DFT results

## orthorhombic La<sub>3</sub>Pd<sub>5</sub>Ge (space group Imma, #74)
r2SCAN meta-GGA results
plasma frequency: 2.34 eV
v<sub>F</sub>,rms: 3.17 ×10⁵ m/s
product of resistivity and mean free path: 31.7 ×10⁻¹⁶ Ω m²
smallest principal plasma frequency: 2.00 eV
maximum plasma energy ħω_p: 2.71 eV
ρ<sub>0λ</sub> along the best axis: 25.2 ×10⁻¹⁶ Ω m²

## orthorhombic CaCu<sub>3</sub>Al<sub>2</sub> (space group Cmmm, #65)
r2SCAN meta-GGA results
plasma frequency: 5.73 eV
v<sub>F</sub>,rms: 7.34 ×10⁵ m/s
product of resistivity and mean free path: 11.9 ×10⁻¹⁶ Ω m²
smallest principal plasma frequency: 5.27 eV
maximum plasma energy ħω_p: 6.50 eV
ρ<sub>0λ</sub> along the best axis: 9.39 ×10⁻¹⁶ Ω m²

## orthorhombic YRuAl<sub>4</sub> (space group Pmma, #51)
r2SCAN meta-GGA results
plasma frequency: 3.79 eV
v<sub>F</sub>,rms: 5.72 ×10⁵ m/s
product of resistivity and mean free path: 20.3 ×10⁻¹⁶ Ω m²
smallest principal plasma frequency: 3.20 eV
maximum plasma energy ħω_p: 4.35 eV
ρ<sub>0λ</sub> along the best axis: 15.5 ×10⁻¹⁶ Ω m²

## tetragonal Y<sub>4</sub>TiRh<sub>5</sub> (space group P4/mmm, #123)
r2SCAN meta-GGA results
plasma frequency: 3.86 eV
v<sub>F</sub>,rms: 4.38 ×10⁵ m/s
product of resistivity and mean free path: 15.8 ×10⁻¹⁶ Ω m²
smallest principal plasma frequency: 3.72 eV
maximum plasma energy ħω_p: 4.12 eV
ρ<sub>0λ</sub> along the best axis: 13.2 ×10⁻¹⁶ Ω m²

## tetragonal PtAg<sub>3</sub>Au<sub>4</sub> (space group I4/mmm, #139)
r2SCAN meta-GGA results
plasma frequency: 6.76 eV
v<sub>F</sub>,rms: 10.3 ×10⁵ m/s
product of resistivity and mean free path: 11.5 ×10⁻¹⁶ Ω m²
smallest principal plasma frequency: 6.71 eV
maximum plasma energy ħω_p: 6.87 eV
ρ<sub>0λ</sub> along the best axis: 11.2 ×10⁻¹⁶ Ω m²

## monoclinic Gd<sub>4</sub>B<sub>3</sub>C<sub>4</sub> (space group P2/m, #10)
r2SCAN meta-GGA results
plasma frequency: 2.64 eV
v<sub>F</sub>,rms: 4.92 ×10⁵ m/s
product of resistivity and mean free path: 36.8 ×10⁻¹⁶ Ω m²
smallest principal plasma frequency: 1.61 eV
maximum plasma energy ħω_p: 3.06 eV
ρ<sub>0λ</sub> along the best axis: 28.0 ×10⁻¹⁶ Ω m²

## tetragonal Ti<sub>9</sub>ZnIn<sub>2</sub> (space group P4/mmm, #123)
r2SCAN meta-GGA results
plasma frequency: 2.62 eV
v<sub>F</sub>,rms: 2.76 ×10⁵ m/s
product of resistivity and mean free path: 22.0 ×10⁻¹⁶ Ω m²
smallest principal plasma frequency: 2.36 eV
maximum plasma energy ħω_p: 2.75 eV
ρ<sub>0λ</sub> along the best axis: 20.1 ×10⁻¹⁶ Ω m²

## orthorhombic Sc<sub>6</sub>Mn<sub>2</sub>Ga (space group Immm, #71)
r2SCAN meta-GGA results
plasma frequency: 1.43 eV
v<sub>F</sub>,rms: 1.39 ×10⁵ m/s
product of resistivity and mean free path: 38.4 ×10⁻¹⁶ Ω m²
smallest principal plasma frequency: 1.22 eV
maximum plasma energy ħω_p: 1.53 eV
ρ<sub>0λ</sub> along the best axis: 32.3 ×10⁻¹⁶ Ω m²

## tetragonal ordered W<sub>0.5</sub>Mo<sub>0.5</sub>Ni<sub>7</sub> (space group P4/mmm, #123)
r2SCAN meta-GGA results
plasma frequency: 2.54 eV
v<sub>F</sub>,rms: 1.83 ×10⁵ m/s
product of resistivity and mean free path: 17.2 ×10⁻¹⁶ Ω m²
smallest principal plasma frequency: 1.87 eV
maximum plasma energy ħω_p: 2.82 eV
ρ<sub>0λ</sub> along the best axis: 14.6 ×10⁻¹⁶ Ω m²

## orthorhombic Y<sub>2</sub>Fe<sub>2</sub>RhIr<sub>2</sub>B<sub>4</sub> (space group Fmmm, #69)
r2SCAN meta-GGA results
plasma frequency: 2.12 eV
v<sub>F</sub>,rms: 2.52 ×10⁵ m/s
product of resistivity and mean free path: 30.9 ×10⁻¹⁶ Ω m²
smallest principal plasma frequency: 2.05 eV
maximum plasma energy ħω_p: 2.21 eV
ρ<sub>0λ</sub> along the best axis: 26.3 ×10⁻¹⁶ Ω m²

## rhombohedral Y<sub>3</sub>Zn<sub>8</sub>In (space group R3m, #160)
r2SCAN meta-GGA results
plasma frequency: 3.53 eV
v<sub>F</sub>,rms: 4.14 ×10⁵ m/s
product of resistivity and mean free path: 18.0 ×10⁻¹⁶ Ω m²
smallest principal plasma frequency: 2.50 eV
maximum plasma energy ħω_p: 3.95 eV
ρ<sub>0λ</sub> along the best axis: 14.9 ×10⁻¹⁶ Ω m²

## monoclinic TaP<sub>2</sub> (tantalum diphosphide) (space group C2/m, #12)
r2SCAN meta-GGA results
plasma frequency: 1.21 eV
v<sub>F</sub>,rms: 4.34 ×10⁵ m/s
product of resistivity and mean free path: 164 ×10⁻¹⁶ Ω m²
smallest principal plasma frequency: 0.90 eV
maximum plasma energy ħω_p: 1.52 eV
ρ<sub>0λ</sub> along the best axis: 120 ×10⁻¹⁶ Ω m²